Simulation summary

Calculations on the reaction O-H* + HfCl4 → O-HfCl3* + HCl on α-cristobalite SiO2(101) with 4.9 single silanols per nm² (1.63 nm² cell, gas at 10 Pa) with transition-state theory on optB88-vdW//r2SCAN+rVV10 (remark: r2SCAN+rVV10 missed its lab check on sticking probabilities; a higher saddle may lie on the way) yield a log10 of the net turnover frequency in s⁻¹ at 150 °C, neglecting competing reactions of 4.2, a log10 of the net turnover frequency in s⁻¹ at 250 °C, neglecting competing reactions of 4.1, a log10 of the net turnover frequency in s⁻¹ at 350 °C, neglecting competing reactions of 4.1 and a log10 of the net turnover frequency in s⁻¹ at 450 °C, neglecting competing reactions of 4.0.

Calculations on the reaction [C6H4N3]* + MoO2Cl2 → Cl* + [C6H4N3]MoO2Cl at a full inhibitor layer of benzotriazole (bound by benzotriazole + NH2* → C6H4N3* + NH3; 3.4 per nm²) on amorphous Si3N4 with 4.3 NH2 and 4.3 NH per nm² (1.16 nm² cell, gas at 10 Pa) with transition-state theory on rev-vdW-DF2//r2SCAN+rVV10 (remark: not checked against measurements; an unconfirmed saddle; its edge-sharing tetrahedra may be unusually reactive; one patch of a glass that a learned potential made; the slab has a lower form; with estimated vibrations) yield a log10 of the net turnover frequency in s⁻¹ at 250 °C, neglecting competing reactions of -9.1, a log10 of the net turnover frequency in s⁻¹ at 400 °C, neglecting competing reactions of -7.2 and a log10 of the net turnover frequency in s⁻¹ at 550 °C, neglecting competing reactions of -6.0.

Calculations on the reaction Ru(tmm)(CO)3 → Ru(tmm)(CO)2* + CO* (Ru(tmm)(CO)3 = tricarbonyl(trimethylenemethane)ruthenium) on Ru(0001) with a (2×2) overlayer of 0.25 ML O in hcp hollow sites (1.01 nm² supercell, gas pressure 10 Pa) with transition-state theory on r2SCAN+rVV10 (remark: this method missed its lab check on sticking probabilities; the product can fall back, so it assumes a further step that takes 1 s) yield a log10 of the net turnover frequency in s⁻¹ at 150 °C, neglecting competing reactions of 1.2, a log10 of the net turnover frequency in s⁻¹ at 250 °C, neglecting competing reactions of 1.1, a log10 of the net turnover frequency in s⁻¹ at 350 °C, neglecting competing reactions of 1.1 and a log10 of the net turnover frequency in s⁻¹ at 450 °C, neglecting competing reactions of 1.0.